| crystal | symmetry | system | theory | remark | result |
|---|---|---|---|---|---|
| PtN2 | Pa-3 | +2.4% biaxial strain in the (001) plane | DFT (r2SCAN) | - | lowest optical phonon at the zone centre (negative if imaginary) 168.1 cm⁻¹ |
| CrCo2Zn | Fm-3m | - | PET-OMat-S (machine-learned potential) | - | lowest optical phonon at the zone centre (negative if imaginary) 181.9 cm⁻¹ |
| TiRuAuPt | No. 47 | - | DFT-PBEsol | - | lowest optical phonon at the zone centre (negative if imaginary) 94.60 cm⁻¹; electron-phonon coupling constant λ 0.327; electrons' mean free path at 300 K 5.820 nm |
| Ru2Co2Ni | P2/m | -3% biaxial strain in the (001) plane, other dimensions held | DFT (r2SCAN) | - | lowest optical phonon at the zone centre (negative if imaginary) 88.94 cm⁻¹ |
| CN | Pnnm | +1% uniaxial strain along [010], other dimensions held | optB88-vdW | - | lowest optical phonon at the zone centre (negative if imaginary) 291.3 cm⁻¹ |
| Zr6GaGe | No. 187 | - | DFT-PBEsol | - | lowest optical phonon at the zone centre (negative if imaginary) 61.10 cm⁻¹ |
| KTlSn2Br6 | No. 146 | - | DFT (r2SCAN) | - | lowest optical phonon at the zone centre (negative if imaginary) 28.25 cm⁻¹ |
| Ca2RhCuGa | No. 44 | P = 1 GPa | PET-OMat-S (machine-learned potential) | - | lowest optical phonon at the zone centre (negative if imaginary) 103.5 cm⁻¹ |
| SrLaPt2Zn2 | No. 164 | - | DFT (r2SCAN) | - | lowest optical phonon at the zone centre (negative if imaginary) 54.79 cm⁻¹ |
| ordered AlAs0.5Sb0.5 | No. 122 | +2.4% (001) biaxial strain | DFT (r2SCAN) | - | lowest optical phonon at the zone centre (negative if imaginary) 86.97 cm⁻¹; mean lattice thermal conductivity at 300 K 39.32 W/(m K); lattice thermal conductivity across the c axis at 300 K 40.92 W/(m K); lattice thermal conductivity along the c axis at 300 K 36.10 W/(m K); mean lattice thermal conductivity at 300 K with a single isotope of each element 40.46 W/(m K) |
| Na2InGaSe4 | No. 82 | - | DFT-PBEsol | - | lowest optical phonon at the zone centre (negative if imaginary) 47.85 cm⁻¹ |
| InHHfF6 | No. 1 | - | hybrid DFT (HSE06) | - | lowest optical phonon at the zone centre (negative if imaginary) 31.59 cm⁻¹ |
| CaVO2 | R-3m | - | CHGNet 0.3.0 (machine-learned potential) | not the ground state | lowest optical phonon at the zone centre (negative if imaginary) 141.6 cm⁻¹ |
| VCu3 | Pm-3m | - | rVV10 | - | lowest optical phonon at the zone centre (negative if imaginary) 156.9 cm⁻¹ |
| Na2CuPS4 | No. 121 | - | hybrid DFT (HSE06) | - | lowest optical phonon at the zone centre (negative if imaginary) 67.30 cm⁻¹ |
| SrCu2SiSSe3 | No. 1 | - | MACE-MPA-0 (machine-learned potential) | - | lowest optical phonon at the zone centre (negative if imaginary) 42.02 cm⁻¹ |
| ordered InP0.6As0.4 | No. 5 | - | GFN1-xTB (tight binding) | - | lowest optical phonon at the zone centre (negative if imaginary) 50.68 cm⁻¹ |
| InAl3P2As2 | No. 35 | - | DFT (r2SCAN) | - | lowest optical phonon at the zone centre (negative if imaginary) 86.14 cm⁻¹; mean lattice thermal conductivity at 300 K 28.02 W/(m K); mean lattice thermal conductivity at 300 K with a single isotope of each element 28.08 W/(m K) |
| Ni4NbV3 | No. 139 | - | DFT (r2SCAN) | - | lowest optical phonon at the zone centre (negative if imaginary) 85.16 cm⁻¹ |
| Sc2PBi | No. 194 | P = 1.5 GPa | DFT-PBEsol | - | lowest optical phonon at the zone centre (negative if imaginary) 53.03 cm⁻¹ |
| CoC2N2SeS | No. 8 | - | rVV10 | doubtful | lowest optical phonon at the zone centre (negative if imaginary) 13.37 cm⁻¹ |
| Ce4Mn4SiGe3 | No. 107 | P = 20 GPa | DFT-PBEsol | - | lowest optical phonon at the zone centre (negative if imaginary) 50.20 cm⁻¹ |
| BaMn2Bi2 | No. 164 | - | DFT (r2SCAN) | not the ground state | lowest optical phonon at the zone centre (negative if imaginary) 42.44 cm⁻¹ |
| stannite Cu2MnSnS4 | I-42m | +1.5% biaxial strain in the (110) plane, other dimensions held | DFT-PBEsol | - | lowest optical phonon at the zone centre (negative if imaginary) 74.49 cm⁻¹ |
| ScInSe2 | No. 194 | +2% (0001) biaxial strain, out-of-plane dimension fixed | DFT-PBEsol | - | lowest optical phonon at the zone centre (negative if imaginary) 38.58 cm⁻¹ |
| Ti2Pt2NiCuAl2 | No. 115 | P = 2.5 GPa | DFT (r2SCAN) | - | lowest optical phonon at the zone centre (negative if imaginary) 30.22 cm⁻¹ |
| ordered Ga0.875Al0.125S | No. 156 | +0.5% [11-20] uniaxial strain | PET-MAD-S 1.6+D3(BJ) (machine-learned potential) | - | lowest optical phonon at the zone centre (negative if imaginary) 15.05 cm⁻¹ |
| Ta2NbAsP2 | Amm2 | -2% uniaxial strain along [001] | hybrid DFT (HSE06) | - | lowest optical phonon at the zone centre (negative if imaginary) 141.9 cm⁻¹ |
| N | P63/mmc | at 1 GPa | PBEsol+D3(BJ) | - | lowest optical phonon at the zone centre (negative if imaginary) -66.65 cm⁻¹ |
| SrCaNI | P-3m1 | -1.5% biaxial strain in the (0001) plane | DFT-PBEsol | - | lowest optical phonon at the zone centre (negative if imaginary) 48.98 cm⁻¹; mean electronic relative permittivity 5.867; long-wavelength refractive index (mean over directions) 2.422; birefringence (extraordinary less ordinary index) 0.011 |
| Al2C | No. 164 | - | PET-OMat-S (machine-learned potential) | - | lowest optical phonon at the zone centre (negative if imaginary) 77.46 cm⁻¹ |
| CdZn2S3 | Cc | at 4 GPa | DFT (r2SCAN) | - | lowest optical phonon at the zone centre (negative if imaginary) 49.93 cm⁻¹; mean electronic relative permittivity 5.487; long-wavelength refractive index (mean over directions) 2.342 |